Calculated properties

WSTe (F-43m), (001) surface, 15.2 Å film by SCAN+rVV10 → workfunction 4.8 eV
Zr3Ga3Al, (100) slab, thickness ≈ 10 Å, indices referred to the ordered cell by vdW-DF2 → workfunction 4.0 eV
Tl2InTiCl6 (R-3) by GGA-PBEsol → cell length a 7.751 Å, cell length c 16.33 Å, calculated density 4.599 g cm⁻³, nearest-neighbor distance averaged over all atoms 2.624 Å, average distance between Tl and its 6 nearest neighbours 3.184 Å
RhPt3 (R-3m), (11-20) surface, 12.4 Å film by HSE06 → density of states within about 0.2 eV of the Fermi energy 1.041 states/eV per atom